DFT results

LDA predicts that Ge2SiC (P3m1) has a density of states within about 0.4 eV of the Fermi energy of 0.164 states/eV per atom. r2SCAN gives AuGa4AlSb6 (P3m1) a density of states within about 0.4 eV of the Fermi energy of 0.247 states/eV per atom. PBEsol predicts that ScHf3Ti2 (Amm2) has a density of states within about 0.4 eV of the Fermi energy of 1.014 states/eV per atom, a G_VRH of 55.26 GPa, an E_Hill of 140.5 GPa, a maximum phonon frequency at Γ (simulation cell) of 237.5 cm-1, a ΔE_mix vs. P-62m ScTi5 and P-62m ScHf5 of 28.88 meV atom⁻¹ and a ν (Hill average) of 0.271. AM05 predicts that NaTiFeBiO6 (R3) has a density of states within about 0.4 eV of the Fermi energy of 0.386 states/eV per atom, a near-EF spin polarization of -75.15 % and a largest local spin magnetic moment μ_spin of 1.663 Bohr magnetons. r²SCAN+rVV10 gives Ta2Nb2Ru (I4/mmm) a density of states within about 0.4 eV of the Fermi energy of 0.587 states/eV per atom. optB86b-vdW gives Sc4TiVNi6 (C2/m) (at 15 GPa) a density of states within about 0.4 eV of the Fermi energy of 0.857 states/eV per atom. AM05 predicts that CrMoSi4C6 (P3m1) has a density of states within about 0.4 eV of the Fermi energy of 0.285 states/eV per atom, a near-EF spin polarization of 14.34 % and a largest local spin magnetic moment μ_spin of 1.838 Bohr magnetons. HISS gives Ti3C2Ta (P6_3/mmc) a density of states within about 0.4 eV of the Fermi energy of 0.440 states/eV per atom. PBEsol predicts that LaYSc2Sb2 (Imma) has a density of states within about 0.4 eV of the Fermi energy of 1.056 states/eV per atom, a G_VRH of 38.41 GPa, an E_Hill of 97.75 GPa, a maximum phonon frequency at Γ (simulation cell) of 244.4 cm-1, a ΔE_mix vs. P4/nmm YScSb and P4/nmm LaScSb of 16.13 meV atom⁻¹ and a ν (Hill average) of 0.273. LDA gives V2Pt3Pd (Pmm2) a density of states within about 0.4 eV of the Fermi energy of 0.763 states/eV per atom. LDA gives Hg4O2TeS (Cm) a density of states within about 0.4 eV of the Fermi energy of 0.173 states/eV per atom. r²SCAN+SOC predicts that Ge3As4 (Fd-3m) has a density of states within about 0.4 eV of the Fermi energy of 0.523 states/eV per atom. PBEsol gives CrWCu8 (P2/m) a density of states within about 0.4 eV of the Fermi energy of 0.545 states/eV per atom, a G_VRH of 51.22 GPa, an E_Hill of 140.9 GPa, a maximum phonon frequency at Γ (simulation cell) of 281.2 cm-1, a ν (Hill average) of 0.375 and a longitudinal sound velocity vl (polycrystalline) of 4.967 km s⁻¹. r2SCAN gives NiPt5Cu4Ga2 (C2/m) (at 8 GPa) a density of states within about 0.4 eV of the Fermi energy of 0.388 states/eV per atom. vdW-DF3-opt2 gives Ti2CuAl8 (P4/mmm) a density of states within about 0.4 eV of the Fermi energy of 0.501 states/eV per atom. r2SCAN gives ordered Sr0.5Ca1.5N2H (P1) a density of states within about 0.4 eV of the Fermi energy of 0.343 states/eV per atom, a maximum phonon frequency at Γ (simulation cell) of 1272 cm-1 and a ΔE_mix vs. C2/c Sr2N2H and C2/c Ca2N2H of 5.770 meV atom⁻¹. LDA predicts that ordered Si1.5Ge0.5C (Cm) has a density of states within about 0.4 eV of the Fermi energy of 0.166 states/eV per atom. r²SCAN+rVV10 predicts that Ti5S2Se6Te2 (P3m1) has a density of states within about 0.4 eV of the Fermi energy of 0.371 states/eV per atom, a G_VRH of 23.48 GPa, an E_Hill of 57.76 GPa, an elastic stiffness coefficient c11 of 113.9 GPa, an elastic stiffness coefficient c12 of 27.25 GPa and an elastic stiffness coefficient c13 of 11.93 GPa. HSE06 gives Sr2LaAl9 (R-3m) a density of states within about 0.4 eV of the Fermi energy of 0.385 states/eV per atom. HSE06 gives PtAl (P4/nmm) a density of states within about 0.4 eV of the Fermi energy of 0.234 states/eV per atom. r2SCAN gives Ti2Ir2RhPt3 (Fmmm) a density of states within about 0.4 eV of the Fermi energy of 0.494 states/eV per atom, a maximum phonon frequency at Γ (simulation cell) of 237.7 cm-1 and a ΔE_mix vs. P4/mmm TiIrPt2 and P4/mmm TiIrRh2 of -21.79 meV atom⁻¹. vdW-DF3-opt2 gives Ta2Co (I4/mcm) a density of states within about 0.4 eV of the Fermi energy of 0.918 states/eV per atom. LDA predicts that LaYH4 (P4/nmm) (2 + 2 superlattice) has a density of states within about 0.4 eV of the Fermi energy of 0.282 states/eV per atom. HISS+SOC predicts that ScAl3 (R-3m) (on the lattice of YAl3) has a density of states within about 0.4 eV of the Fermi energy of 0.315 states/eV per atom.